Within HSE06-D3(BJ)//r2SCAN+rVV10, the etch step (*Si)GeI3 + I2(g) → *SiI + GeI4(g) (I2 breaking the last Ge-Si back bond) on Si(111), with one H on each top Si atom (1.15 nm² cell) (remark: not checked against measurements) is found to have a reaction energy from the separated reactants to the separated products of -0.89 eV.
H loss from adsorbed cyclopentadienyl to give cyclo[CCHCHCHCH]* and H* on Ir(111) was studied in rev-vdW-DF2 (remark: not checked against measurements), where its surface reaction energy ΔE, each adsorbate in its own cell equals 0.60 eV.
Within rev-vdW-DF2, the reaction TaBr* + H* → Ta* + HBr* on N-terminated ε-TaN(10-11) (remark: this method puts whole depositions too far uphill) is found to have a surface reaction energy ΔE, each adsorbate in its own cell of 3.13 eV.
the reaction SiHN(C(CH3)(NCH3))(CH3)* → SiN(C(CH3)(NCH3))(CH3)* + H* on Ru(10-11) was studied in rev-vdW-DF2 (remark: not checked against measurements), where its surface reaction energy ΔE, each adsorbate in its own cell equals -0.54 eV.
SiH$_3$OCH(CH$_2$N(CH$_3$)$_2$)(CH$_3$)* → dmap* + SiH$_3$* on Ni(111) (dmap: 1-dimethylamino-2-propoxide) was studied in r2SCAN+rVV10//rev-vdW-DF2 (remark: not checked against measurements), where its surface reaction energy ΔE, each adsorbate in its own cell equals -2.23 eV.
Within rev-vdW-DF2, the surface reaction Mo(PF)F$_2$_ads → MoF$_2$_ads + PF_ads over Mo(110) (remark: this method puts whole depositions too far uphill) is found to have a surface reaction energy ΔE, each adsorbate in its own cell of -0.41 eV.
Within ωB97M-V//r2SCAN+rVV10, the reaction C11H19O2* + H* → Hthd at a full inhibitor layer of 2,2,6,6-tetramethyl-3,5-heptanedione (enol) (bound by Hthd + OH* → C11H19O2* + H2O; 1.8 per nm²) on amorphous Al$_2$O$_3$ with 7.2 OH/nm² (1.11 nm² of surface per supercell) (remark: r2SCAN+rVV10 missed its lab check on layers' densities and losses; one patch of a glass that a learned potential made; the slab has a lower form) is found to have a reaction energy before product desorption of 1.38 eV, a ΔE$_{rxn}$ (separated products) of 3.06 eV and a ΔE$_{des}$ (gaseous product) of 1.69 eV.
Within RPBE//rev-vdW-DF2, the Al(C$_2$H$_5$)$_3$Cl* + TaCl$_4$* → Al(C$_2$H$_5$)$_2$Cl* + Ta(C$_2$H$_5$)Cl$_4$* step on the (110) surface of Al$_3$Ta with Al termination (remark: this method puts whole depositions too far uphill; the program warned about an electronic state) is found to have a surface reaction energy ΔE, each adsorbate in its own cell of 0.56 eV.
the reaction Mo(N(CH3)2)3* → Mo(N(CH3)2)2* + N(CH3)2* on Si-terminated hexagonal MoSi2(10-11) was studied in optB88-vdW//rev-vdW-DF2 (remark: this method puts whole depositions too far uphill), where its surface reaction energy ΔE, each adsorbate in its own cell equals -1.09 eV.
the reaction Mo(NH3)(Cp)* → Mo(NH3)* + (Cp)* on Mo/N-terminated β-Mo2N(001) was studied in RPBE//rev-vdW-DF2 (remark: this method puts whole depositions too far uphill), where its surface reaction energy ΔE, each adsorbate in its own cell equals 0.36 eV.
Within rev-vdW-DF2//r2SCAN+rVV10, the reaction O-H* + HfI4 → O-HfI3* + HI at a full inhibitor layer of butylphosphonic acid (bound by BuPO3H2 + OH* → PC4H10O3* + H2O; 3.4 per nm²), less one molecule per cell, on amorphous SiO$_2$ with 4.1 OH/nm² (1.45 nm² of surface per supercell) (remark: not checked against measurements; one patch of a glass that a learned potential made; the separated products may be too high; the slab has a lower form) is found to have a reaction energy from the separated reactants to the separated products of -0.48 eV.
The reaction Si-O + HF → Si-F + H-O of one molecule with one Si-O bond in porous organosilicate glass (SiCOH) with a CH3:Si ratio of 2:3 (Si$_{27}$C$_{18}$O$_{45}$H$_{54}$ model) (mean value for 3 representative bonds) was studied in r2SCAN on r2SCAN+rVV10 geometries (remark: the same calculation in r2SCAN+rVV10 missed its lab check on reaction energies; the glass is a bond-switching model), where its E(product) − E(empty glass) − E(free molecule) equals -0.20 eV.
surface decomposition of CH$_2$C* to CHC* + H* on the Al termination of Al$_3$Ti(110) was studied in optB88-vdW//rev-vdW-DF2 (remark: not checked against measurements), where its surface reaction energy ΔE, each adsorbate in its own cell equals 0.52 eV.
Within r2SCAN+rVV10, the reaction Si-N + H2 → Si-H + H-N of one molecule with one Si-N bond in a-Si$_3$N$_4$ (representative scissile bond of 1.75 Å, attacked Si center 4-fold coordinated by N, departing N 3-fold by Si, angled 113° and 123° from that bond) (remark: this method missed its lab check on reaction energies; a learned potential made the glass; the attacked bond doesn't fully break) is found to have an E(product) − E(empty glass) − E(free molecule) of 1.10 eV.
Within r2SCAN+rVV10//rev-vdW-DF2, the reaction Ni(CH2CHCH2)(Cp)* → Ni(CH2CHCH2)* + (Cp)* on Al/Ni-terminated NiAl(110) (remark: this method puts whole depositions too far uphill) is found to have a surface reaction energy ΔE, each adsorbate in its own cell of -0.98 eV.
Within r2SCAN+rVV10//rev-vdW-DF2, CH$_3$CHCH$_2$* ⟶ CH$_3$CHCH* + H* at the Al-terminated (110) facet of γ-phase TiAl (remark: not checked against measurements; the slab's lower magnetic state isn't used) is found to have a surface reaction energy ΔE, each adsorbate in its own cell of -0.62 eV.
Within r2SCAN+rVV10//rev-vdW-DF2, the reaction NH2NH* → NHNH* + H* on Cu(111) (remark: not checked against measurements) is found to have a surface reaction energy ΔE, each adsorbate in its own cell of 0.66 eV.
Within rev-vdW-DF2, the splitting of surface-bound SiF$_2$I into surface-bound SiFI and one fluorine adatom on the silicon/titanium-terminated (131) face of C54 TiSi$_2$ (a-axis shortest, c-axis longest) (remark: not checked against measurements) is found to have a surface reaction energy ΔE, each adsorbate in its own cell of -0.54 eV.
*SiI$_2$CH$_2$CHCH$_2$ → *SiICH$_2$CHCH$_2$ + *I on the Ni/Si-terminated NiSi(111) facet was studied in optB88-vdW//rev-vdW-DF2 (remark: not checked against measurements; the surface itself rearranges), where its surface reaction energy ΔE, each adsorbate in its own cell equals -0.55 eV.
the dissociation of adsorbed AlH$_2$Cl into adsorbed AlH$_2$ and Cl on W(110) was studied in RPBE//rev-vdW-DF2 (remark: this method puts whole depositions too far uphill), where its surface reaction energy ΔE, each adsorbate in its own cell equals 0.33 eV.
The reaction O-[C5H13O2Si]* + Ru(EtCp)2 → O-Ru(EtCp)* + [C5H13O2Si]EtCp (Ru(EtCp)2 = bis(ethylcyclopentadienyl)ruthenium) at a full inhibitor layer of trimethoxy(propyl)silane (bound by Si(nPr)(OMe)3 + H* → SiC5H13O2* + CH4O; 1.6 per nm²) on amorphous Ta$_2$O$_5$ with 4.7 OH/nm² (1.27 nm² of surface per supercell) was studied in r2SCAN+rVV10 (remark: not checked against measurements; one patch of a glass that a learned potential made; the slab has a lower form), where its reaction energy from the separated reactants to the separated products equals 4.27 eV.
the reaction Al(CH3)Br2* → Al(CH3)Br* + Br* on Al/Sc-terminated Al3Sc(111) was studied in r2SCAN+rVV10//rev-vdW-DF2 (remark: this method puts whole depositions too far uphill), where its surface reaction energy ΔE, each adsorbate in its own cell equals -0.22 eV.
The reaction O-H* + HfCl4 → O-HfCl3* + HCl at a full inhibitor layer of bis(dimethylamino)dimethylsilane (bound by SiMe2(NMe2)2 + H* → SiC4H12N* + C2H7N; 1.7 per nm²) on amorphous HfO2 with 6.7 OH per nm² (1.19 nm² cell) was studied in HSE06-D3(BJ)//r2SCAN+rVV10 (remark: not checked against measurements; one patch of a glass that a learned potential made; other bonds change too), where its ΔE, separated reactants → adsorbed products equals -2.49 eV and its reaction energy from the separated reactants to the separated products equals -2.07 eV.
Within RPBE//rev-vdW-DF2, cyclo[CH$_2$CH$_2$CH$_2$CH$_2$CH]* + * → cyclo[CH$_2$CH$_2$CH$_2$CHCH]* + H* on CoAl(110) (Al/Co-terminated) (remark: not checked against measurements) is found to have a surface reaction energy ΔE, each adsorbate in its own cell of -0.79 eV.
The reaction O-H* + HfCp2Cl2 → O-Hf(C5H5)2Cl* + HCl (HfCp2Cl2 = dichlorobis(cyclopentadienyl)hafnium) on TiN(111), with a full layer of O in the places of the next N, and H on one O in three (0.93 nm² cell) was studied in r2SCAN+rVV10 (remark: not checked against measurements), where its ΔE, separated reactants → adsorbed products equals 0.14 eV, its reaction energy from the separated reactants to the separated products equals 0.60 eV and its ΔE$_{des}$ (gaseous product) equals 0.46 eV.
The reaction Si-H* + HfCl4 → Si-Cl* + HfHCl3 on Si$_{0.5}$Ge$_{0.5}$(100)-(2×1):H (1 H per dimer atom) (1.22 nm² of surface per supercell) was studied in r2SCAN+rVV10 (remark: not checked against measurements; one random arrangement of the alloy), where its ΔE, separated reactants → adsorbed products equals 0.52 eV, its reaction energy from the separated reactants to the separated products equals 1.18 eV and its ΔE$_{des}$ (gaseous product) equals 0.66 eV.
Within optB88-vdW//rev-vdW-DF2, the elementary step CHC* + * → CH* + C* on Co(0001) (remark: not checked against measurements) is found to have a surface reaction energy ΔE, each adsorbate in its own cell of 0.47 eV.
Within PBE0-D3(BJ) on r2SCAN+rVV10 geometries, the reaction Si-CH3 + H2O → Si-OH + CH4 of one molecule with one Si-CH3 bond in Si$_{36}$N$_{22}$C$_{28}$H$_{54}$ model of a-SiCN:H at 39 at% H (attack on Si bonded to 2 N and 2 C, cleaving one typical 1.86 Å bond to C that carries 3 H and 1 Si, at 110°, 110° and 113° to that bond) (remark: the same calculation in r2SCAN+rVV10 missed its lab check on reaction energies; the glass is a bond-switching model) is found to have an E$_{products}$ − E$_{reactants}$ (free molecule and empty glass as reactants, byproduct removed to the gas phase) of -1.07 eV.